DFT results

formula	space group	system	theory	remark	result
wurtzite GaN	No. 186	cadmium–fluorine complex (Cd_{Ga}–F_{i})	DFT-HSE06	Cd_Ga–F_i can rearrange into a lower defect; F_i can rearrange into a lower defect	binding energy (energy cost of separating the pair) for Cd_{Ga}′ + F_{i}^• → (Cd_{Ga}-F_{i})^× 0.53 eV; binding energy (energy cost of separating the pair) for Cd_{Ga}′ + F_{i}^× → (Cd_{Ga}-F_{i})′ 0.36 eV; binding energy (energy cost of separating the pair) for Cd_{Ga}′ + F_{i}′ → (Cd_{Ga}-F_{i})′′ -0.17 eV
monoclinic HfO2	No. 14	aluminum–indium complex (Al_{Hf}–In_{Hf})	PBE0	the host may rearrange around Al_Hf–In_Hf(0)	binding energy (energy cost of separating the pair) for Al_{Hf}^× + In_{Hf}^× → (Al_{Hf}-In_{Hf})^× 1.75 eV
ordered Hf0.5Zr0.5O2	No. 7	aluminum–titanium complex (Al_{Hf}–Ti_{Hf}), an ordered alloy	PBE0	Al_Hf–Ti_Hf(+1) can rearrange into a lower defect; Al_Hf–Ti_Hf can rearrange into a lower defect; the host may rearrange around Al_Hf–Ti_Hf(+1)	binding energy (energy cost of separating the pair) for Al_{Hf}^× + Ti_{Hf}^• → (Al_{Hf}-Ti_{Hf})^• 0.32 eV
beta-Ga2O3	-	indium–nitrogen complex (In_{Ga}–N_{O})	PBE0	In_Ga–N_O(+4) can rearrange into a lower defect; In_Ga–N_O(+4) has rearranged away from the named sites; In_Ga–N_O(+4) may not be converged; the host may rearrange around In_Ga–N_O(+4)	binding energy (energy cost of separating the pair) for In_{Ga}^× + N_{O}^•••• → (In_{Ga}-N_{O})^•••• -1.67 eV
w-AlN	-	zinc–hydrogen complex (Zn_{Al}–H_{i})	DFT-HSE06	-	binding energy (energy cost of separating the pair) for p-type limit, EF = Ev 0.35 eV; binding energy (energy cost of separating the pair) for EF = Ev + Eg/2 1.29 eV; binding energy (energy cost of separating the pair) for n-type limit, EF = Ec -0.40 eV; binding energy (energy cost of separating the pair) for neutral defects 4.46 eV
alpha-quartz SiO2	-	carbon–oxygen complex (C_{Si}–O_{i})	DFT-r2SCAN	C_Si–O_i(-2) is lower with its parts further apart	binding energy (energy cost of separating the pair) for C_{Si}^× + O_{i}′′ → (C_{Si}-O_{i})′′ 0.30 eV
4H-SiC	-	fluorine–silicon complex (F_{C}–Si_{C})	DFT-HSE06	-	binding energy (energy cost of separating the pair) for p-type limit, EF = Ev -0.06 eV; binding energy (energy cost of separating the pair) for EF = Ev + Eg/2 1.42 eV; binding energy (energy cost of separating the pair) for n-type limit, EF = Ec 1.51 eV; binding energy (energy cost of separating the pair) for neutral defects 1.51 eV
θ-Al2O3	C2/m	Ga on Al's site next to Hf on Al's site	DFT-HSE06	-	binding energy (energy cost of separating the pair) for Ga_{Al}^× + Hf_{Al}^• → (Ga_{Al}-Hf_{Al})^• -0.02 eV; binding energy (energy cost of separating the pair) for Ga_{Al}^× + Hf_{Al}′ → (Ga_{Al}-Hf_{Al})′ 0.73 eV